First-principles data

When Ge migration by the vacancy mechanism in MoC (space group P-6m2) (on Mo's site, paired with a vacancy of Mo) is calculated with PBEsol on r²SCAN geometries (remark: not checked against measurements; a lower resting form in this method isn't counted), the solute–vacancy binding energy (positive = attractive) is 0.50 eV.
We ran TASK on a regular Si-Si bond with added H near the interface of SiO2 on relaxed Si0.5Ge0.5(001) (0.7 Å into the Si0.5Ge0.5 from interface 2) (remark: one site in one model; a metastable level in HSE06; the passivant doesn't stay bonded at the defect; the same calculation in HSE06 missed its lab check) and found that its Fermi level position above the Si0.5Ge0.5 VBM where the stable charge state changes between 0 and -1 is 0.44 eV.
When amorphous solid VSi2 (melt-quenched, begun with parallel moments) is calculated with GGA-PBEsol (remark: not fully relaxed; a learned potential made the glass), the typical V–V nearest-neighbor distance is 2.73 angstrom, the V-to-closest-Si separation (typ.) is 2.41 angstrom and the typical Si–Si nearest-neighbor distance is 2.41 angstrom.
When the etch step (*O)2SiF2 + FNO(g) → (*O)SiF3 + *ONO (FNO breaking the Si-O back bond; once the site has reacted with 1 HF) on amorphous SiO2 slab carrying 4.1 F atoms per nm² of surface (at the Si that starts bonded to F at 1.56, F at 1.57, O at 1.60 and O at 1.60 Å, whose 1.60 Å bond breaks, 1.45 nm² cell) is calculated with transition-state theory on HSE06-D3(BJ)//r²SCAN+rVV10 (remark: r2SCAN+rVV10 missed its lab check on barriers; a lower path may exist; one patch of a glass that a learned potential made; one site of one small amorphous model; the surface is metastable, as it has a lower form), the log10 of the reaction rate per free site in s⁻¹ from the gas phase at 1 Torr and 25 °C is -3.2, the log10 of the reaction rate per free site in s⁻¹ from the gas phase at 1 Torr and 250 °C is -1.5, the log10 of the reaction rate per free site in s⁻¹ from the gas phase at 1 Torr and 600 °C is -0.5, the log₁₀ of the surface reaction rate constant k (s⁻¹) from the adsorbed state at 25 °C is 4.0 and the log₁₀ of the surface reaction rate constant k (s⁻¹) from the adsorbed state at 250 °C is 7.0.
When cleavage of the In-O bond of an In(OH)2(H2O)-OSn(OH)3 model cluster (oxide of In, Ga, Zn or Sn, e.g. IGZO, ITO) by HF in water (3 further explicit waters, etchant at 1 mol/L, a path on which the metal first binds the new group) is calculated with LC-ωPBE-D3(BJ)/SMD//B3LYP-D4 (remark: this method missed its lab check; a structure keeps a stray imaginary mode; includes the metal's uptake of water; the metal may hold too few waters; forms with a further bridge, which can be much lower, were left out), the ΔG_PC relative to isolated reactants (T = 25 °C) is -84.9 kJ mol⁻¹.
When a complex of Mg on the Hf site and S on the O site in baddeleyite-type hafnium(IV) oxide (in its lowest form at each charge) is calculated with r²SCAN (remark: its two charges lie on unlike sites or axes; not checked against measurements), the (2+/0) defect level above the top of the valence band is 1.71 eV, the pressure coefficient of the (+2/0) transition level relative to the valence band maximum is 9 meV/GPa and the pressure coefficient of the (+2/0) transition level relative to the conduction band, as depth below the CBM is -3 meV/GPa.
When Se on the O site in wurtzite zinc monoxide (space group P6_3mc) (in its lowest form at each charge) is calculated with HSE (remark: not checked against measurements), the relaxation volume in charge state +1 with the Fermi level at the valence band maximum is 17.4 Å3, the relaxation volume for q = +1, E_F at the CBM is 20.0 Å3, the ∂E^f/∂ε_biax, (001) plane, tensile ε > 0, q = +1, E_F = VBM is -232 meV/% and the first derivative of the defect formation energy with respect to tensile strain, [100] uniaxial stress, q = +1, Fermi level pinned at the top of the valence band is -65 meV/%.
When P-AlSe/ZrS2 with GaSe-type AlSe above ZrS2, AbC AbbA stacking (sites lettered from the bottom, anions in capitals, strained to a common lattice) is calculated with r²SCAN+rVV10 (remark: not checked against measurements), the interlayer distance between facing atomic planes is 3.145 angstrom, the change in electrostatic potential from the bottom vacuum to the top vacuum is 96.6 mV, the interlayer shear frequency ω_S in the rigid-layer model is 17.8 1/cm, the ω_LBM (rigid layers) is 34.6 1/cm and the areal density of electrons transferred from the bottom to the top layer is -2.64 ×10¹² cm⁻².